{"compound": "short-circuited TiC(111)/Hf0.5Zr0.5O2(001)/TiC(111) capacitor with a polar Pca2_1 film and Ti-terminated electrodes", "system": "8 cation planes thick, ordered alloy, rock-salt TiC strained to fit the film, abrupt single-domain model, polarization counted from cubic fluorite, polarized from bottom to top, with one O moved from the film's outermost layer into the electrode at the top interface, one per 79 Å², neutral cell, planes counted from the interface that the polarization points away from", "method": "r2SCAN+rVV10", "remark": "not checked against measurements; an electrode reconstructed; the defect may be spread over several sites; the film became distorted at an interface", "cation ⟨q_Bader⟩ in cation layer 1 [e]": 2.20, "cation ⟨q_Bader⟩ in cation layer 2 [e]": 2.67, "cation ⟨q_Bader⟩ in cation layer 3 [e]": 2.67, "cation ⟨q_Bader⟩ in cation layer 4 [e]": 2.67, "cation ⟨q_Bader⟩ in cation layer 5 [e]": 2.67, "cation ⟨q_Bader⟩ in cation layer 6 [e]": 2.64}
{"compound": "a shorted capacitor of polar (Pca21) Hf0.5Zr0.5O2 (001) between Ni(001) electrodes", "system": "10 cation planes thick, ordered alloy, fcc Ni strained to fit the film, abrupt single-domain model, polarization counted from cubic fluorite, planes counted from the interface that the polarization points away from", "method": "r2SCAN+rVV10", "remark": "not checked against measurements", "cation ⟨q_Bader⟩ in cation layer 1 [e]": 2.58, "cation ⟨q_Bader⟩ in cation layer 2 [e]": 2.67, "cation ⟨q_Bader⟩ in cation layer 3 [e]": 2.67, "cation ⟨q_Bader⟩ in cation layer 4 [e]": 2.67, "cation ⟨q_Bader⟩ in cation layer 5 [e]": 2.67, "cation ⟨q_Bader⟩ in cation layer 6 [e]": 2.67}
{"compound": "a shorted capacitor of wurtzite Zn0.67Mg0.33O (0001) between Ti-ended TiC(111) electrodes", "system": "8 cation planes thick, ordered alloy with zigzag chains of the rarer cation, rock-salt TiC strained to fit the film, single domain, planes counted from the interface that the polarization points away from", "method": "r2SCAN+rVV10", "remark": "not checked against measurements; the electrode is strained by up to 6.1%; an interface reacted", "cation ⟨q_Bader⟩ in cation layer 1 [e]": 1.38, "cation ⟨q_Bader⟩ in cation layer 2 [e]": 1.39, "cation ⟨q_Bader⟩ in cation layer 3 [e]": 1.40, "cation ⟨q_Bader⟩ in cation layer 4 [e]": 1.40, "cation ⟨q_Bader⟩ in cation layer 5 [e]": 1.41, "cation ⟨q_Bader⟩ in cation layer 6 [e]": 1.40}
{"compound": "shorted capacitor of tetragonal (P42/nmc) HfO2 (100) between RuAl(110) electrodes", "system": "8 cation planes thick, clamped to the polar phase's lattice, pseudocubic indices, fourfold axis in the plane along the polar phase's long axis, CsCl-type RuAl strained to fit the film, abrupt single-domain model, planes counted from an interface, mean of both sides", "method": "r2SCAN+rVV10", "remark": "not checked against measurements; the film's middle turned polar", "cation ⟨q_Bader⟩ in cation layer 1 [e]": 2.42, "cation ⟨q_Bader⟩ in cation layer 2 [e]": 2.65, "cation ⟨q_Bader⟩ in cation layer 3 [e]": 2.65, "cation ⟨q_Bader⟩ in cation layer 4 [e]": 2.66}
{"compound": "short-circuited NbN(111)/Al0.86Sc0.14N(0001)/NbN(111) capacitor with a wurtzite film and N-terminated electrodes", "system": "8 cation planes, ordered alloy with zigzag minority-cation chains, rock-salt NbN in-plane strained to the film, monodomain, layers counted from the interface that P points away from", "method": "r2SCAN+rVV10", "remark": "not checked against measurements; an electrode reconstructed; an interface reacted", "cation ⟨q_Bader⟩ in cation layer 1 [e]": 2.32, "cation ⟨q_Bader⟩ in cation layer 2 [e]": 2.32, "cation ⟨q_Bader⟩ in cation layer 3 [e]": 2.32, "cation ⟨q_Bader⟩ in cation layer 4 [e]": 2.32, "cation ⟨q_Bader⟩ in cation layer 5 [e]": 2.32, "cation ⟨q_Bader⟩ in cation layer 6 [e]": 2.32}
{"compound": "a shorted capacitor of wurtzite Al0.86B0.14N (0001) between N-ended MoN(0001) electrodes", "system": "8 cation planes thick, ordered alloy with zigzag chains of the rarer cation, NiAs-type MoN strained to fit the film, abrupt single-domain model, planes counted from the interface that the polarization points away from", "method": "r2SCAN+rVV10", "remark": "not checked against measurements; the electrode is strained by up to 6.4%; an electrode reconstructed", "cation ⟨q_Bader⟩ in cation layer 1 [e]": 2.38, "cation ⟨q_Bader⟩ in cation layer 2 [e]": 2.37, "cation ⟨q_Bader⟩ in cation layer 3 [e]": 2.36, "cation ⟨q_Bader⟩ in cation layer 4 [e]": 2.36, "cation ⟨q_Bader⟩ in cation layer 5 [e]": 2.36, "cation ⟨q_Bader⟩ in cation layer 6 [e]": 2.36}
{"compound": "a shorted capacitor of wurtzite Al0.67Sc0.33N (0001) between Mo(110) electrodes", "system": "8 cation planes thick, ordered alloy with zigzag chains of the rarer cation, bcc Mo strained to fit the film, abrupt single-domain model, with Al in place of all the outermost cations at its top interface, polarized away from the top interface, planes counted from the interface that the polarization points away from", "method": "r2SCAN+rVV10", "remark": "not checked against measurements", "cation ⟨q_Bader⟩ in cation layer 1 [e]": 2.37, "cation ⟨q_Bader⟩ in cation layer 2 [e]": 2.23, "cation ⟨q_Bader⟩ in cation layer 3 [e]": 2.22, "cation ⟨q_Bader⟩ in cation layer 4 [e]": 2.22, "cation ⟨q_Bader⟩ in cation layer 5 [e]": 2.22, "cation ⟨q_Bader⟩ in cation layer 6 [e]": 2.22}
{"compound": "short-circuited Mo(110)/Hf0.5Zr0.5O2(001)/Mo(110) capacitor with a polar Pca2_1 film", "system": "8 cation planes thick, ordered alloy, bcc Mo strained to fit the film, abrupt single-domain model, polarization counted from cubic fluorite, with Sc in place of all the outermost cations and 1/2 O removed for each outermost cation at its top interface, polarized toward the top interface, planes counted from the interface that the polarization points away from", "method": "r2SCAN+rVV10", "remark": "not checked against measurements; the film became distorted at an interface", "cation ⟨q_Bader⟩ in cation layer 1 [e]": 2.43, "cation ⟨q_Bader⟩ in cation layer 2 [e]": 2.67, "cation ⟨q_Bader⟩ in cation layer 3 [e]": 2.67, "cation ⟨q_Bader⟩ in cation layer 4 [e]": 2.67, "cation ⟨q_Bader⟩ in cation layer 5 [e]": 2.67, "cation ⟨q_Bader⟩ in cation layer 6 [e]": 2.67}